Computed values

When NH2/NH-terminated a-Si3N4 with 3.4 HF/nm² adsorbed (rearranged structure) (lateral cell area of 1.16 nm²) is calculated with r2SCAN+rVV10 (remark: a rebuilt layer, which a real surface needn't reach; one patch of a glass that a learned potential made; the starting surface has a lower form), the initial mean Bader charge on lifted surface Si with 1 bonds to added F is 3.19 e, the average Bader charge after modification on lifted surface Si bonded to 1 added F is 3.27 e, the mean interatomic distance r(Si–N) in the unmodified structure for back bonds that remain intact when surface Si binds 1 added F and is lifted is 1.766 Å and the ⟨d(Si–N)⟩ after modification (unbroken back bonds, lifted surface Si bound to 1 added F) is 1.730 Å.
When Ge(110), with one H on each top Ge atom, after adsorbing 4.4 HF per nm² (1.36 nm² cell) is calculated with r2SCAN+rVV10 (remark: a rebuilt layer, which a real surface needn't reach), the mean net atomic charge (Bader) before modification, surface Ge that gains 1 added H neighbours is 0.00 e, the Q_Bader (mean, after modification) of surface Ge bonded to 1 added H is 0.31 e, the mean Ge–Ge back-bond length before modification, for back bonds that stay intact, surface Ge bonded to 1 of the added H is 2.447 Å and the mean interatomic distance along intact Ge–Ge back bonds in the modified surface, for surface Ge binding 1 added H is 2.434 Å.
We ran r2SCAN+rVV10 on initially clean Ir(100) after adsorption of 13.6 S atoms per nm² (lateral cell area of 1.18 nm²) (remark: a rebuilt layer, which a real surface needn't reach) and found that its mean net atomic charge (Bader) before modification, surface Ir that gains 2 added S neighbours is -0.04 e, its Q_Bader (mean, after modification) of surface Ir bonded to 2 added S is 0.15 e, its mean Ir–Ir back-bond length before modification, for back bonds that stay intact, surface Ir bonded to 2 of the added S is 2.680 Å and its mean interatomic distance along intact Ir–Ir back bonds in the modified surface, for surface Ir binding 2 added S is 2.739 Å.
We ran r2SCAN+rVV10 on initially clean Al(100) after adsorption of 9.4 S atoms per nm² (lateral cell area of 1.27 nm²) (remark: a rebuilt layer, which a real surface needn't reach) and found that its mean net atomic charge (Bader) before modification, surface Al that gains 2 added S neighbours is 0.00 e, its Q_Bader (mean, after modification) of surface Al bonded to 2 added S is 1.09 e, its mean Al–Al back-bond length before modification, for back bonds that stay intact, surface Al bonded to 2 of the added S is 2.841 Å and its mean interatomic distance along intact Al–Al back bonds in the modified surface, for surface Al binding 2 added S is 2.941 Å.
We ran r2SCAN+rVV10 on hydroxylated α-Al2O3(1-102), with 4.1 terminal OH and 4.1 bridging OH per nm², after adsorbing 3.3 HCl per nm² (lateral cell area of 1.22 nm²) (remark: the starting surface has a lower form) and found that its mean net atomic charge (Bader) before modification, surface O that gains 1 added H neighbours is -1.70 e, its Q_Bader (mean, after modification) of surface O bonded to 1 added H is -1.52 e, its mean d(O–Al) of intact back bonds, pre-modification, surface O receiving 1 added H is 1.853 Å and its avg. O-Al back bond length, modified surface, intact bonds, surface O with 1 added H is 1.963 Å.
We ran r2SCAN+rVV10 on initially clean Ru(0001) after adsorption of 7.9 I atoms per nm² (lateral cell area of 0.76 nm²) and found that its mean net atomic charge (Bader) before modification, surface Ru that gains 1 added I neighbours is -0.06 e, its Q_Bader (mean, after modification) of surface Ru bonded to 1 added I is 0.05 e, its mean Ru–Ru back-bond length before modification, for back bonds that stay intact, surface Ru bonded to 1 of the added I is 2.656 Å and its mean interatomic distance along intact Ru–Ru back bonds in the modified surface, for surface Ru binding 1 added I is 2.654 Å.
When fluorinated anatase TiO2(001), with 4.7 terminal F per nm², after adsorbing 4.7 HF per nm² (1.28 nm² cell) is calculated with r2SCAN+rVV10 (remark: a rebuilt layer, which a real surface needn't reach), the initial mean Bader charge on lifted surface O with 3 bonds to added H is -1.08 e and the average Bader charge after modification on lifted surface O bonded to 3 added H is -1.23 e.
We ran r2SCAN+rVV10 on initially bare Cu2O(111) after substitution of 7.3 O per nm², each by 2 Cl (lateral cell area of 1.24 nm²) (remark: a rebuilt layer, which a real surface needn't reach) and found that its initial mean Bader charge on lifted surface Cu with 3 bonds to added Cl is 0.59 e, its average Bader charge after modification on lifted surface Cu bonded to 3 added Cl is 0.58 e, its avg. d(Cu–Cu) of intact backbonds before modification (lifted surface Cu bound to 3 added Cl) is 2.528 Å and its average length of the intact Cu–Cu back bonds after surface modification, for a lifted surface Cu bonded to 3 added Cl is 2.807 Å.
When 4H-polytype SiC(000-1) with a single H on each top C atom, after it has adsorbed 6.1 HF per nm² (lateral cell area of 0.98 nm²) is calculated with r2SCAN+rVV10 (remark: a rebuilt layer, which a real surface needn't reach; on the hexagonally stacked one of this polytype's two terraces), the mean net atomic charge (Bader) before modification, surface C that gains 1 added H neighbours is -2.42 e, the Q_Bader (mean, after modification) of surface C bonded to 1 added H is -1.71 e, the mean d(C–Si) of intact back bonds, pre-modification, surface C receiving 1 added H is 1.877 Å and the avg. C-Si back bond length, modified surface, intact bonds, surface C with 1 added H is 1.863 Å.
When AlN(0001) with 75% of the surface Al atoms terminated by OH and 25% by H2O, after adsorption of 2.0 HF/nm² (lateral cell area of 1.00 nm²) is calculated with r2SCAN+rVV10 (remark: a rebuilt layer, which a real surface needn't reach; the polar slab has an unscreened field; the starting surface has a lower form), the mean net atomic charge (Bader) before modification, surface N that gains 1 added H neighbours is -2.49 e, the Q_Bader (mean, after modification) of surface N bonded to 1 added H is -2.00 e, the mean d(N–Al) of intact back bonds, pre-modification, surface N receiving 1 added H is 1.889 Å and the avg. N-Al back bond length, modified surface, intact bonds, surface N with 1 added H is 1.900 Å.